Calculated properties

AsCd2PSe6 (#146), atomically thin sheet, N = 4 layers by r2SCAN+D3(BJ) (remark: doubtful) => electron affinity χ 4.91 eV
ordered Sr0.5Ca0.5Cl2 (#166) by DFT-PBE => calculated E_g 5.15 eV
Ru2TaTi, (110)-oriented film, ca. 9 Å thick by DFT-PBE => lattice parameter a 4.400 Å, b-axis lattice constant 6.303 Å, mean nearest-neighbour (NN) spacing 2.632 Å, separation of the outermost nuclei along the surface normal 6.761 Å
Hf5Zr (#187), (11-20) facet, 4.7 Å slab by PET-MAD-S 1.6 (machine-learned potential) => γ_surf 1.95 J/m^2
WGe2 (I4/mmm), (001) surface, 8.2 Å film by DFT-r2SCAN => WF 4.63 eV
ordered InP0.25As0.75 (#6) by GFN1-xTB (tight binding) => average volume per atom 27.7 Å^3/atom
CsKSe (F-43m), (110) surface, 8.5 Å film by WC => electron affinity χ 1.66 eV
ScSe, (001) film, about 8 Å thick, with Pb for the outermost Sc by DFT-r2SCAN => electronic DOS in a window of about ±0.2 eV centered on the Fermi energy 0.518 states/eV per atom
Ta3Sn (Pm-3n) by revPBE (remark: doubtful) => electronic DOS in a window of about ±0.4 eV centered on the Fermi energy 0.910 states/eV per atom
ordered In0.5Ga0.5Se0.5Te0.5 (#160), atomically thin sheet, N = 2 layers by PBE+D3(BJ) (remark: doubtful) => electron affinity χ 3.78 eV
B2Co3Y (#191), neutral point defect V_{Y}, calculated in a cell of 36 atoms by DFT-PBE => electronic DOS in a window of about ±0.4 eV centered on the Fermi energy 0.707 states/eV per atom
S4TaW (#187), point defect Br_{S} (next to 3 Ta), 1-in-16 replacement by vdW-DF-cx => electronic DOS in a window of about ±0.4 eV centered on the Fermi energy 0.245 states/eV per atom
As4CdGa4Se (#160), (11-20) facet, 8.2 Å slab by PBE+D3(BJ) (remark: doubtful: it includes the strain energy of another functional's geometry) => γ_surf 0.69 J/m^2
ordered Cd0.5Zn0.5Se0.5Te0.5 (#156), (11-20) facet, 4.4 Å slab by PBE+D3(BJ) (remark: doubtful: it includes the strain energy of another functional's geometry) => γ_surf 0.36 J/m^2
ordered Mg0.2Hg0.8Te (#119), (1 0 0) facet, 9.2 Å slab by DFT-PBEsol => electron affinity χ 4.27 eV
Al3Ni2 (R-3m), Pd substituting for Ni, 12.5% Pd by DFT-PBE => lattice parameter a 2.800 Å, c 30.94 Å, average distance from the dopant site to its 12 nearest neighbors 2.684 Å, lattice volume change on a per-atom basis 1.792 %
CGe4Si7 (#8), neutral point defect V_{Si} (site 3 of 7), calculated in a cell of 36 atoms by DFT-r2SCAN => electronic DOS in a window of about ±0.4 eV centered on the Fermi energy 0.144 states/eV per atom
Si, (1 1 1) facet, 15.8 Å layer with hydrogen surface passivation by DFT-r2SCAN => calculated E_g 1.13 eV; vs experiment: bulk Si (diamond structure, Fd-3m): band gap = 1.1 eV (0 K)
ordered CdS0.5Se0.5 (#31) by PET-OMAD-S (machine-learned potential) => incompressibility 55 GPa
ordered Sn0.5Si0.25Ge0.25O2 (#71) by DFT-PBE => ΔH_f -1.79 eV atom⁻¹
tetragonal LaOCl (P4/nmm), (101) surface, 14.2 Å film by BLYP (remark: doubtful: it includes the strain energy of another functional's geometry) => γ_surf 0.67 J/m^2
ordered Cd0.875Hg0.125Se0.75Te0.25 (#38), point defect I_{Se} (site 4 of 4), 1-in-12 replacement by rev-vdW-DF2 (remark: doubtful: it includes the strain energy of another functional's geometry) => substitution energy 0.28 eV
NbSi4Ti (#22), (1 1 0) facet, 4.1 Å slab by DFT-PBEsol => WF 4.19 eV
C2LaNi (#38), (0 1 0) facet, 4.6 Å slab by DFT-r2SCAN => WF 3.25 eV
Ni3Pt2 (#12) by rSCAN => electronic DOS in a window of about ±0.4 eV centered on the Fermi energy 1.091 states/eV per atom, spin polarization P close to the Fermi level -65.04 %, highest spin moment of any atom 0.819 μB
BiGe2SbTe5 (#1), neutral point defect V_{Sb} (site 2 of 2), relative to the pure elements, supercell of 36 atoms by PET-OMat-S (machine-learned potential) => defect formation energy 0.94 eV
O2SrZr (#160), (11-20) facet, 7.3 Å slab by DFT-PBEsol => γ_surf 0.48 J/m^2
ordered CsI0.5Br0.5 (#139), neutral point defect I_{Br}, in-plane strain: -0.8% biaxial, plane: (001), cell size: 32 atoms, μ_i = μ_i(pure element) by DFT-PBE (remark: doubtful: it includes the strain energy of another functional's geometry) => defect formation energy 0.40 eV
CuGaW2O8 (P2) by DFT-PBEsol => calculated widest gap in the density of states around E_F 0.607 eV, calculated E_LUMO − E_HOMO 0.607 eV
GaRhTh (#189), (10-10) facet, 12.3 Å slab by DFT-r2SCAN => electronic DOS in a window of about ±0.2 eV centered on the Fermi energy 0.648 states/eV per atom
Hf2ZrSe6 (C2/m) by HSE06@PBE => calculated E_g 0.95 eV
Br4Ti (#15), point defect S_{Br} (1-fold site), doped with 4.17% sulfur by PBE+D3(BJ) => lattice parameter a 12.11 Å, b-axis lattice constant 7.554 Å, c 6.307 Å, mean distance between the dopant and the closest atom 2.195 Å, lattice volume change on a per-atom basis -0.699 %